We ran PBE+D3(BJ) on WZ aluminum arsenide (+3% biaxial strain in the (0001) plane) and found that its energy relative to the unstrained cell is 19.61 meV/atom and its mean in-plane stress, positive in tension is 4.430 GPa. When Mg2STe (P3m1) is calculated with DFT-LDA, the lattice constant a is 4.239 Å, the lattice constant c is 6.880 Å, the density is 3.230 g/cm³ and the mean distance to the nearest neighbour is 2.511 Å. We ran TPSS on Pb₆O (P-31c) and found that its volume is 27.0 Å³ per atom. When Pd₂LaGe₃ (P6/mmm) is calculated with DFT (PBEsol), the density is 8.515 g/cm³, the mean distance to the nearest neighbour is 2.733 Å, the lattice constant a is 5.515 Å, the lattice constant c is 4.218 Å and the mean distance from the Ge site to its 8 nearest neighbours is 2.700 Å. When PdNi2 (I4/mmm) (spins alternating (110) planes) is calculated with DFT (PBE), the theoretical band gap is 0.00 eV. We ran PET-OMAD-S (machine-learned potential) on Al₂GaSc₂N₅ (R3m) and found that its lowest optical phonon at the zone centre (negative if imaginary) is 67.03 cm⁻¹. When WTi3O8 (P2/m) is calculated with DFT (PBEsol), the volume is 10.6 Å³ per atom. When PbBe2Ge2 (P4/nmm) is calculated with DFT (PBEsol) (remark: doubtful: the k-mesh, or the interpolation on it, may be too coarse), the density of states within about 0.2 eV of the Fermi level is 0.225 states/eV per atom. When InCo₂Lu₆ (Immm) is calculated with DFT (PBE), the volume is 23.4 Å³ per atom. When Ga₄C (R-3m) (+1% biaxial strain in the (0001) plane) is calculated with r2SCAN meta-GGA, the volume is 18.9 Å³ per atom. When AlScGaInO₆ (Cm) is calculated with DFT (PBE), the energy of formation is -2.37 eV per atom. We ran DFT (PBEsol) on CrNbO₄ (chromium niobate) (Pmn2₁) and found that its net moment is 0.50 μB per atom. We ran r2SCAN meta-GGA on Cd₈PdV₃ (P4/mmm) (remark: not the ground state) and found that its theoretical band gap is 0.00 eV. We ran PET-MAD-S 1.6 (machine-learned potential) on TaSbO₅ (P2/m) (-2.4% biaxial strain in the (001) plane) and found that its volume is 11.8 Å³ per atom. When Ru₄GeSi₃ (R3) is calculated with HSE06@PBE (remark: doubtful: the step to a band edge, which was taken from another method's bands, may not hold here), the theoretical band gap is 0.28 eV. When Cs₂Rb₂PBr (R-3m) is calculated with r2SCAN meta-GGA (remark: doubtful: the gap is so narrow that the bands may be crossed or inverted), the theoretical smallest direct gap is 0.364 eV. When NbZrSr₂O₆ (P4/mmm) is calculated with DFT (PBE), the energy of formation is -3.01 eV per atom. We ran rev-vdW-DF2 on wurtzite CdSe (P63mc) (+2% uniaxial strain along [0001]) and found that its lowest optical phonon at the zone centre (negative if imaginary) is 37.54 cm⁻¹. We ran rev-vdW-DF2 on Si₄C₃Ge (R3m) and found that its energy of formation is 0.03 eV per atom. When GaIn₂AlO₆ (R3) (-4.5% biaxial strain in the (0001) plane) is calculated with DFT (PBEsol), the volume is 10.5 Å³ per atom. We ran DFT (PBE) on GeSiCSn (Cm) (-1.5% biaxial strain in the (001) plane) and found that its density of states within about 0.2 eV of the Fermi level is 0.088 states/eV per atom, its energy relative to the unstrained cell is 4.391 meV/atom and its mean in-plane stress, positive in tension is -2.487 GPa. When Sn₂Au₃Co₃ (Amm2) (-3% uniaxial strain along [100], other dimensions held) is calculated with MACE-MPA-0 (machine-learned potential), the energy relative to the unstrained cell is 8.275 meV/atom and the uniaxial stress, positive in tension is -5.397 GPa. We ran MS2 on Pd₂LaSi₂ (I4/mmm) (+1.5% biaxial strain in the (001) plane) and found that its density of states within about 0.2 eV of the Fermi level is 0.482 states/eV per atom. We ran r2SCAN+rVV10 on 1T-TiTe2 (P-3m1) (-1.6% biaxial strain in the (0001) plane) and found that its density of states within about 0.2 eV of the Fermi level is 0.427 states/eV per atom, its mean Fermi velocity is 4.182 10⁵ m/s, its energy relative to the unstrained cell is 3.985 meV/atom and its mean in-plane stress, positive in tension is -1.450 GPa.